First-principles data

Formula & Symmetry & Functional & net magnetic moment μ [μB per atom] \\
\hline
Ce$_{3}$Ga$_{3}$Ge$_{2}$O$_{10}$S$_{3}$ & P-62c & PBE+D3 & 0.09 \\
Nb3Au & Pm-3n & PBE0 & 0.23 \\